Simulation summary

Crystal, Functional, Shortest interatomic distance to Pt at the equilibrium adsorption site (lowest in energy) [Å], "Height h at the preferred adsorption site, above the top atom of the clean surface [Å]", Bader charge at the preferred adsorption site [e], "Adatom local spin magnetic moment, magnitude, by Hirshfeld analysis at the energetically most favorable site [μ_B]", Energy in the hcp hollow less that in the fcc hollow [eV]
a single Ni adatom on Pt(111) under 3% of biaxial compression, r2SCAN+rVV10, 2.43, 1.91, 0.55, 1.31, 0.025